Simulation summary

When ordered SnS0.2Se0.6Te0.2 (R3m) (-1.5% uniaxial strain along [0001]) is calculated with GGA-PBEsol, the lowest optical phonon at the zone centre (negative if imaginary) is 22.37 cm⁻¹.

We ran rVV10 on GaClBr2 (P1) and found that its lowest optical phonon at the zone centre (negative if imaginary) is 62.96 cm⁻¹.

We ran GGA-PBEsol on CaScAu2Ga2 (P-3m1) (at 8 GPa) and found that its lowest optical phonon at the zone centre (negative if imaginary) is 78.87 cm⁻¹.

We ran r²SCAN on RuPt (P4/mmm) (+3.6% shear strain between [100] and [001]) and found that its lowest optical phonon at the zone centre (negative if imaginary) is 146.1 cm⁻¹.

We ran r²SCAN on VGa (Cmcm) (+0.75% biaxial strain in the (001) plane) and found that its lowest optical phonon at the zone centre (negative if imaginary) is -38.81 cm⁻¹.

When SnAs4Se7 (P-3m1) (on the lattice of SnSb4Se7) is calculated with r2SCAN+rVV10, the lowest optical phonon at the zone centre (negative if imaginary) is -109.2 cm⁻¹.

When RuRhPtAl3 (Amm2) (+1.5% biaxial strain in the (001) plane) is calculated with GGA-PBEsol, the lowest optical phonon at the zone centre (negative if imaginary) is 107.7 cm⁻¹.

When Ti6PtAs2 (P-62m) is calculated with PET-OMat-S (machine-learned potential), the lowest optical phonon at the zone centre (negative if imaginary) is 88.73 cm⁻¹.